Calculated properties

At the r²SCAN level, Y8NSe4S3 [R-3m] shows a minimum yttrium–nitrogen bond distance d_min of 2.50 Å, a minimum yttrium–sulfur bond distance d_min of 2.70 Å and a minimum yttrium–selenium bond distance d_min of 2.88 Å.
At the r²SCAN level, CaGeIrO5 [No. 15] shows a minimum germanium–oxygen bond distance d_min of 1.75 Å, a minimum iridium–oxygen bond distance d_min of 1.91 Å and a minimum calcium–oxygen bond distance d_min of 2.30 Å.
According to r²SCAN, BaIrPdAs2 [No. 119] has a minimum iridium–arsenic bond distance d_min of 2.48 Å, a minimum palladium–arsenic bond distance d_min of 2.48 Å and a minimum barium–arsenic bond distance d_min of 3.48 Å.
At the r²SCAN level, SrPdGaAl [No. 160] shows a minimum palladium–aluminum bond distance d_min of 2.54 Å, a minimum palladium–gallium bond distance d_min of 2.58 Å and a minimum strontium–gallium bond distance d_min of 3.36 Å.
At the r²SCAN level, Ni9Ge4B2 [No. 121] shows a minimum nickel–boron bond distance d_min of 2.14 Å and a minimum nickel–germanium bond distance d_min of 2.28 Å.
According to r²SCAN, TlAl(BO3)2 [No. 148] has a minimum boron–oxygen bond distance d_min of 1.37 Å, a minimum aluminum–oxygen bond distance d_min of 1.91 Å and a minimum thallium–oxygen bond distance d_min of 2.28 Å.
According to r²SCAN, Mg2Pd2Pt4P [No. 139] has a minimum platinum–phosphorus bond distance d_min of 2.21 Å, a minimum palladium–phosphorus bond distance d_min of 2.22 Å and a minimum magnesium–palladium bond distance d_min of 2.94 Å.
At the r²SCAN level, Zr4NiSi4 [No. 12] shows a minimum nickel–silicon bond distance d_min of 2.31 Å, a closest Si–Si contact distance of 2.43 Å and a minimum zirconium–silicon bond distance d_min of 2.73 Å.
According to r²SCAN, Ag6AuF12 [No. 2] has a minimum gold–fluorine bond distance d_min of 1.95 Å and a minimum silver–fluorine bond distance d_min of 2.05 Å.
At the r²SCAN+U level, Sr2VWO6 [No. 12] shows a minimum tungsten–oxygen bond distance d_min of 1.91 Å, a minimum vanadium–oxygen bond distance d_min of 1.97 Å and a minimum strontium–oxygen bond distance d_min of 2.63 Å.
According to r²SCAN, Tl2Cd2TeO6 [No. 12] has a minimum tellurium–oxygen bond distance d_min of 1.95 Å, a minimum cadmium–oxygen bond distance d_min of 2.31 Å and a minimum thallium–oxygen bond distance d_min of 2.75 Å.
At the r²SCAN level, La2RuIr3P4 [No. 115] shows a minimum iridium–phosphorus bond distance d_min of 2.36 Å, a minimum ruthenium–phosphorus bond distance d_min of 2.45 Å and a minimum lanthanum–phosphorus bond distance d_min of 3.11 Å.
According to r²SCAN, La2Ni6GaSi [No. 12] has a minimum nickel–silicon bond distance d_min of 2.28 Å, a closest Ni–Ni contact distance of 2.38 Å, a minimum nickel–gallium bond distance d_min of 2.39 Å and a minimum lanthanum–nickel bond distance d_min of 2.96 Å.
According to r²SCAN+rVV10, Rb2Mg2BiAs [No. 99] has a minimum magnesium–arsenic bond distance d_min of 2.77 Å, a minimum magnesium–bismuth bond distance d_min of 2.94 Å, a minimum rubidium–arsenic bond distance d_min of 3.64 Å and a minimum rubidium–bismuth bond distance d_min of 3.66 Å.
According to r²SCAN+rVV10, RaSrTe2 [No. 166] has a minimum strontium–tellurium bond distance d_min of 3.38 Å and a minimum radium–tellurium bond distance d_min of 3.57 Å.
According to r²SCAN+U, Li2CoSnO4 [No. 10] has a minimum tin–oxygen bond distance d_min of 2.04 Å, a minimum cobalt–oxygen bond distance d_min of 2.11 Å and a minimum lithium–oxygen bond distance d_min of 2.13 Å.